Calculated properties

| Crystal | Symmetry | Case | Method | Compression modulus [GPa] |
|---|---|---|---|---|
| MnAl₂Ge | P6₃/mmc | - | MACE-MPA-0 (machine-learned potential) | 118 |
| SnIr3O8 | Immm | - | MACE-MPA-0 (machine-learned potential) | 219 |
| TaRhAl₅ | P4/mmm | in the ZrRhAl₅ lattice | r2SCAN | 114 |
| NbTeSe | P-3m1 | - | r2SCAN+D3(BJ) | 39 |